DFT results

1. monoclinic Ca$_{2}$N$_{2}$S (No. 15): DFT (r2SCAN) volume per atom 17 Å3/atom
2. SnWO5 (C2), +1% uniaxial strain along [010]: MS2 effective mass of electrons 1.31 m0